{"formula": "orthorhombic Rb2AgAsS4", "sg": "Fddd", "xc": "r²SCAN+rVV10 shifted to the HSE06 gap", "lowest photon energy with direct absorption coefficient α_dir ≥ 1 μm⁻¹ [eV]": 3.03, "computed absorption onset energy minus bandgap [eV]": 0.32, "lowest photon energy with direct absorption coefficient α_dir ≥ 10 μm⁻¹ [eV]": 4.19, "absorption coefficient at 589 nm from direct transitions [per μm]": 0.00, "limiting efficiency of a 0.5-micrometre-thick solar cell based on the direct absorption spectrum [%]": 3.8}
{"formula": "Rb3Lu(BO3)2", "sg": "P-3m1", "xc": "r2SCAN", "computed smallest direct gap [eV]": 3.28}
{"formula": "orthorhombic BaSrMnTe3", "sg": "Pnma", "xc": "r²SCAN+rVV10", "effective mass of holes in the c direction [m0]": 1.7, "hole effective mass along the a axis [m0]": 2.1, "hole effective mass along the b axis [m0]": 3.8}
{"formula": "monoclinic ordered Rb1.5Na0.5CeSe3", "sg": "C2/m", "xc": "r²SCAN+rVV10", "volume [Å3/atom]": 31.4}